Computed values

one-shot HSE06 on r2SCAN+rVV10 orbitals and geometries predicts that a free-standing (111) film of 5 cation layers cut from cubic (fluorite, Fm-3m) CeO2 (at +2% biaxial strain, bare) (remark: not checked against measurements; one-shot gaps come out too wide in this compound; the k-mesh can miss a band edge) has an Eea averaged over the two sides of 2.62 eV and a calculated bandgap energy (counting any surface states) of 4.33 eV.
GGA-PBEsol predicts that random substitution of iridium by tantalum in Ir [Fm3̄m] (2.9 per 100 lattice sites) has a typical Ta–Ta NN distance of 4.52 Å, a typical interatomic distance from tantalum to the closest iridium atom of 2.69 Å and a typical Ir–Ir NN distance of 2.69 Å.